First-principles data

formula & symmetry & system & method & remark & result \\
\hline
β-Ga2O3 & C2/m & Mg on Ga's site next to Si on Ga's site, in its lowest form at each charge & DD-r2SCAN & not checked against measurements & (0/+1) level relative to the valence band maximum 1.25 eV; pressure coefficient of the (+1/0) transition level relative to the valence band maximum -8 meV/GPa; d[EC − ε(+1/0)]/dP 53 meV/GPa \\
amorphous SiO2 with 1.4 free OH per nm² & - & etch step (*O)SiF3 + HCl(g) → *OH + SiClF3(g) (HCl breaking the last Si-O back bond; once the site has reacted with 2 HF), at the Si that starts bonded to F at 1.56, F at 1.57, F at 1.58 and O at 1.59 Å, whose 1.59 Å bond breaks, 1.45 nm² cell & r2SCAN+rVV10 & one patch of a glass that a learned potential made; one site of one small amorphous model; the surface is metastable, as it has a lower form; charges from the smooth valence density & QTAIM charge of the reacting O atom in the transition state -1.55 e; QTAIM charge of the reacting Si atom in the transition state 3.25 e; QTAIM charge of the reacting Cl atom in the transition state -0.68 e; QTAIM charge of the reacting H atom in the transition state 0.64 e \\
rutile GeO2 & - & C replacing O, 1×10²⁰ defects per cm³ in the -1 charge state, 1 unpaired spin each, without phonon-carrier scattering, isotropic average & HSE06 (partly with r2SCAN force constants) + T-matrix and Boltzmann transport & the same calculation in r2SCAN missed its lab check on dopants that give free carriers; the defect's scattering is probably a little low; leaves out scattering by the defect's spin or reorientation & κL at 200 K 81.6 W/m-K; κL at 400 K 34.1 W/m-K; κL at 600 K 21.8 W/m-K \\
F ingress at the Al-terminated (100) face of NiAl & - & F overlayer of areal density 4.5 nm⁻² (3 atoms per cell), most weakly held atom penetrating from its optimal site no more than 2.15 Å beneath the surface to its optimal site 2.15 to 4.3 Å beneath it, remainder left adsorbed & BEEF-vdW on rescaled rev-vdW-DF2 geometries & not checked against measurements; metastable, as a structure with another adatom moved lies lower & Ea (overall, without ZPE) 1.02 eV \\
the gas-phase protolysis WCl6 + PH3 → W(PH2)Cl5 + HCl & - & - & transition-state theory with Eckart tunneling on r2SCAN-D4//ωB97X-D3(BJ) & the same calculation in ωB97M-V missed its lab check on rates & log₁₀[k∞(100 °C)/(cm³ molec⁻¹ s⁻¹)] -32.1; log₁₀[k∞(200 °C)/(cm³ molec⁻¹ s⁻¹)] -28.0; log₁₀[k∞(300 °C)/(cm³ molec⁻¹ s⁻¹)] -25.3; log₁₀[k∞(400 °C)/(cm³ molec⁻¹ s⁻¹)] -23.4 \\
Si2N2O & Cmc21 & Ni on Si's site, charge -2, spin 1, about C1 symmetry, nucleus: N with 2 Si at 1.65 Å and 1 Ni at 1.95 Å, 1.95 Å from the atom with the most spin, mean of 2 alike & DD-PBE0 on HSE06 geometries & - & ¹⁴N Fermi contact hyperfine constant 10.7 MHz; ¹⁴N dipolar HFCC A_dip (A∥ = A_iso + 2A_dip) 1.48 MHz; ¹⁴N nuclear quadrupole coupling constant -1.45 MHz; spin density integrated over the atom's Voronoi cell 0.049 electrons \\
cubic Y2O3 & Ia-3, no. 206 & Fe replacing Y, Y site with 6 O ligands, mean bond length 2.28 Å, net spin moment 4 μB when the charge is +1 and 5 μB when it is 0 & hybrid DFT (HSE06) & such energies were too low in their lab check & vertical PL energy, conduction band electron captured by the defect at q = +1 3.36 eV \\
bond-breaking step HCOOH* → HCOO* + hydrogen adatom on rhodium (111) with a preadsorbed PF3 density of 3.0 nm⁻² & - & A = 1.01 nm² & r2SCAN+rVV10//rev-vdW-DF2 & the same calculation in rev-vdW-DF2 missed its lab check on clean surfaces' barriers; any barrier to entering the layer is left out; the slab's lower magnetic state isn't used & apparent activation energy relative to the gas-phase reactant -0.58 eV \\
wurtzite GaN & P63mc & Fe on Ga's site next to Ge on Ga's site, charge +1, spin 5/2, about Cs symmetry, nucleus: Ga with 4 N at 1.93 to 1.99 Å, 3.18 Å from the atom with the most spin, mean of 2 alike & r2SCAN on HSE06 geometries & - & ⁶⁹Ga quadrupole coupling constant 12.1 MHz; spin density integrated over the atom's Voronoi cell 0.011 electrons \\
aqueous conversion of [Ce(C3H5O3)(H2O)7]²⁺ (tricapped trigonal prismatic, doublet, ligand bound by 1 alcohol OH and 1 carboxyl O, protonated at coordinated alcohol O) to [Ce(C3H5O3)(H2O)8]²⁺ (capped square antiprismatic, doublet, ligand bound by 1 carboxyl O, protonated at alcohol O) & - & balanced by liquid water; ligand, in any protonation state: L-lactate & r2SCAN-D4/SMD//B3LYP-D4 with no outer waters & not checked against measurements; Ce's f orbital was held fixed, which can move it by several kJ/mol & ΔG° at 25 °C 4.5 kJ mol⁻¹ \\
amorphous HfAl2O5 network & - & one Kr atom, at one cell's bottleneck, in a ring of 5 Al and 5 O atoms, centred 1.17 Å from the nearest atom of the undisturbed glass, closest contact Kr to Al 2.48 Å, at the transition state & r2SCAN+rVV10 & a learned potential made the glass; bonds of the glass change; a lower path may be missing & krypton partial charge from Bader analysis -0.05 e; largest atomic displacement u_max (glass atoms only) 1.83 Å; glass strain energy 3.57 eV; residual strain energy after gas removal 0.46 eV \\
Zr at the Σ13 (431)[-111] symmetric tilt grain boundary in bcc Mo & - & one solute atom per 1.01 nm² & DFT (r2SCAN) & only its sign was checked against measurements & change in Griffith work of interfacial separation per solute atom (Rice-Wang, negative if embrittling), solute at the energetically preferred site on either fracture surface -0.15 eV; change in the Griffith work of interfacial separation due to the solute (most stable site on either fracture surface) -0.02 J m-2 \\
(3OH + H2O)/AlN(0001) with one adsorbate on each top-layer Al & - & Si atom (in ClH2Si; bonded to 2 H and Cl, and to O of the surface) of reacted SiH2Cl2 (split into ClH2Si (on O) and Cl (with no bond to the surface)), at a coverage of 1.00/nm² & r2SCAN ΔSCF on r2SCAN+rVV10 geometries & its lab check passed, but had no case like this; the slab has an unscreened polarization field; the surface is metastable, as it has a lower form; the slab's own field lowers the top's lines by roughly 0.55 eV against the substrate's; other products may be lower & Si 2p3/2 core ionization energy (relative to the vacuum level of the surface with no adsorbate, calibrated using one experimental peak) 106.39 eV \\
3C-GaP & - & Pd replacing Ga, M_tot = 2 μ_B at q = -1, M_tot = 1 μ_B at q = -2 & DFT (r2SCAN) & the spin is unsure; from an extrapolated curve; such barriers missed their lab check, and real ones can be far lower & height of the crossing point above the initial-state minimum in the configuration coordinate diagram, electron capture at q = -1 0.42 eV; classical barrier for hole capture at charge state -2 (configuration-coordinate diagram) 1.71 eV \\
Al(EtCp)Cl adsorbed on Al/Ru-terminated RuAl(110) & - & - & rev-vdW-DF2 & this method missed its lab check; an adsorbate's ring lies on the surface, and has nearly left its metal; some starts fell apart, so it may be short-lived & formation energy referenced to solid Al and gas-phase CH4, HCl and H2 2.85 eV \\
rock salt AlN with P on 8.33% of the anion sites & - & variable-cell relaxation to zero stress, Al48P4N44 supercell & DFT (r2SCAN) & the same calculation in HSE06 missed its lab check & calculated energy gap (counting any defect levels) 2.29 eV \\
interstitial H near the interface of Al2O3 on cation-terminated In0.5Ga0.5As(001) & - & 5.1 Å into the amorphous Al2O3 from interface 1, the upper cation-terminated (001) face of In0.5Ga0.5As against Al2O3, bonded to 1 O at charge +1, bonded to 2 Al at charge -1, Fermi level at the VBM of In0.5Ga0.5As, against H2 molecules & HISS & one site in one model; includes a wider rearrangement of the stack; not checked against measurements & formation energy, charge state +1 -1.96 eV \\
zinc-blende ZnSe & - & Cl replacing Se neighboring Li replacing Zn, charge 0, C3v symmetry, local vibrational mode: the 2nd highest of 2 & HSE06 at r2SCAN's lattice & - & vibrational wavenumber in the harmonic approximation using a cell with 64 sites and a single k point 284 cm-1 \\
amorphous Ga-Zn oxide (Ga:Zn = 1:1) & - & Ga atom (bonded to 4 O at 1.83 to 1.88 Å) (the highest in coupling of 3 such), defect-free, quenched sample 6 & LAK on r2SCAN geometries & such values missed their lab check; a learned potential made the glass & gallium-71 quadrupolar coupling C_Q 10.8 MHz \\
PF3_ads → PF2_ads + F_ads on silicon-terminated Mo5Si3(110) & - & - & harmonic transition-state theory on rev-vdW-DF2 & this method missed its lab check on barriers & log10(kf/s⁻¹) at 200 °C 3.8; log10(kf/s⁻¹) at 300 °C 5.3; log10(kf/s⁻¹) at 400 °C 6.4; 300 °C reverse rate constant per site at unit coverages, log10(k/s⁻¹) -4.0; log₁₀ of the surface reaction probability per collision from the gas phase at 300 °C -1.2 \\
elementary step AlI3* → AlI2* + I* on the Al/Sc-terminated Al3Sc(111) surface precovered by 2.5 acac nm⁻² & - & 2.03 nm² cell, acac: acetylacetonate & optB88-vdW//rev-vdW-DF2 & the same calculation in rev-vdW-DF2 missed its lab check on clean surfaces' barriers; the layer rearranges into a higher form than its reference, and a lower one may exist; an adsorbed state may be short-lived & forward barrier Ea,fwd, referenced to the adsorbed reactant 0.02 eV \\
the gas-phase silylation SiF4 + SiH2Cl2 → SiHCl2SiF3 + HF & - & - & PBE0-D3(BJ)//ωB97X-D3(BJ) & not checked against measurements & ΔH_rxn at 298 K 150.2 kJ mol⁻¹ \\
reaction Al(CH3)* → Al* + CH3* on Al-terminated D023-ZrAl3(110) & - & - & harmonic transition-state theory on r2SCAN+rVV10//rev-vdW-DF2 & the same calculation in rev-vdW-DF2 missed its lab check on barriers & log10(kf/s⁻¹) at 200 °C 2.8; log10(kf/s⁻¹) at 300 °C 4.4; log10(kf/s⁻¹) at 400 °C 5.5; 300 °C reverse rate constant per site at unit coverages, log10(k/s⁻¹) 6.5 \\
monoclinic ZrO2 & - & Cl replacing O neighboring Si replacing Zr, charge 0, spin 1/2, on the O site with 3 Zr at a mean 2.09 Å, about C1 symmetry, nucleus: Zr with 6 O at 2.11 to 2.30 Å and 1 Cl at 2.54 Å, with the most spin & hybrid DFT (HSE06) & not checked against measurements; this charge is never the stable one & quadrupolar coupling constant of ⁹¹Zr -24.4 MHz; ηQ 0.29 \\